In$_{3}$GaAl$_{2}$Sb$_{6}$ (P2), Ge$_\text{In}$ (site 1 of 2), 1/6 substitution by DFT-HSE06 -> calculated highest occupied to lowest unoccupied eigenvalue gap 0.000 eV
MgZn$_{3}$Si$_{2}$O$_{8}$ (Imm2), Si$_\text{Zn}$ (q = 0) (4-fold site), 28-atom host supercell by GW (G₀W₀@r²SCAN) -> calculated highest occupied to lowest unoccupied eigenvalue gap 2.403 eV